Calculated properties

Compound & Case & Theory & Remark & Result \\
\hline
gaseous Mo(CO)5(CNMe) & name: pentacarbonyl(methyl isocyanide)molybdenum & ωB97M-V//ωB97X-D3(BJ) & - & Mo 4d character of the vertically ionized orbital 65 %; O 2p character of the vertically ionized orbital 16 %; C 2p character of the vertically ionized orbital 12 %; N 2p character of the vertically ionized orbital 4 %; r_rms (ionized orbital, vertical ionization) 1.9 Å \\
gaseous Mo(C6H6)(CO)3 & name: (benzene)tricarbonylmolybdenum & ωB97M-V//ωB97X-D3(BJ) & - & Mo 4d character of the vertically ionized orbital 59 %; C 2p character of the vertically ionized orbital 26 %; O 2p character of the vertically ionized orbital 13 %; r_rms (ionized orbital, vertical ionization) 1.9 Å \\
gaseous MoBr(CO)2 & name: bromodicarbonylmolybdenum & ωB97M-V//ωB97X-D3(BJ) & a ground state's spin is unsure & Mo 4d character of the vertically ionized orbital 52 %; O 2p character of the vertically ionized orbital 18 %; C 2p character of the vertically ionized orbital 15 %; Br 4p character of the vertically ionized orbital 7 %; Mo 5s character of the vertically ionized orbital 5 %; r_rms (ionized orbital, vertical ionization) 1.9 Å \\
gaseous MoO2(Me-amd) & name: (N,N'-dimethylacetamidinato)dioxomolybdenum & ωB97M-V//ωB97X-D3(BJ) & - & Mo 4d character of the vertically ionized orbital 66 %; O 2p character of the vertically ionized orbital 22 %; Mo 5s character of the vertically ionized orbital 7 %; r_rms (ionized orbital, vertical ionization) 1.4 Å \\
gaseous Mo(NH2)3 & name: triamidomolybdenum & ωB97M-V//ωB97X-D3(BJ) & - & Mo 4d character of the vertically ionized orbital 70 %; Mo 5s character of the vertically ionized orbital 21 %; N 2p character of the vertically ionized orbital 6 %; r_rms (ionized orbital, vertical ionization) 1.4 Å \\